Calculated properties

Mg4RhNi (I422) / r²SCAN / C33: 123.7 GPa / C44: 32.73 GPa / Poisson's ratio (Voigt–Reuss–Hill average): 0.295 / polycrystalline longitudinal elastic wave velocity v_l: 5.246 km/s / transverse sound velocity v_t of the polycrystalline aggregate: 2.826 km/s / Debye temperature (elastic): 361.2 K
GeSn₆C (No. 156), (0001) in-plane biaxial strain of +2.4% / r²SCAN / lowest optical-branch frequency at the BZ center (negative for an imaginary mode): 30.26 cm⁻¹
CsO (No. 64), [010] axis strained uniaxially by +1.5% / GGA-PBEsol / calculated electronic band gap: 1.9 eV
VO₂(R) / PBEsol+SOC / N(E) within ~0.4 eV of E_F: 0.564 states/eV per atom / maximum atom-resolved spin moment: 1.021 μB / largest orbital moment magnitude on any atom: 0.022 μB